ordered Ge₀.₅Si₀.₅O₂ in No. 109, under uniaxial strain of +1% in the [110] direction
functional: DFT (PBEsol)
a-axis lattice constant: 6.112 angstrom
unit-cell edge length c: 5.567 angstrom
density: 5.260 g cm⁻³
mean nearest-neighbour distance: 1.790 angstrom
d_min(Si–first shell): 1.767 angstrom
maximum first-shell bond length around silicon: 1.867 angstrom

YGaN2 in P3m1, +2.4% biaxial strain in the (0001) plane
functional: HSE06 hybrid DFT
calculated E_g^dir: 1.753 eV

ordered Sc₀.₅In₀.₅N in No. 187
functional: DFT (PBEsol)
calculated band-gap energy: 0.29 eV

ZnSn₃O₄ in No. 160, at a pressure of 1 GPa
functional: rev-vdW-DF2
V/N: 16.7 Å3/atom

PdCo₄Fe₅ in No. 123, (001) biaxial strain, ε_∥ = +2%, ε_⊥ = 0
functional: DFT (PBE)
mean nearest-neighbour distance: 2.507 angstrom
d_min(Pd–first shell): 2.725 angstrom
maximum first-shell bond length around palladium: 2.853 angstrom

Ta₂Li₁₆N₈O in No. 148
functional: RPBE
calculated E_g^dir: 3.562 eV

ReMoS₄ in No. 187
functional: rev-vdW-DF2
V/N: 17.7 Å3/atom

W₂NbCN₂ in No. 156, at a pressure of 2 GPa
functional: SCAN
density of states N(E) averaged over approximately E_F ± 0.4 eV: 0.490 states/eV per atom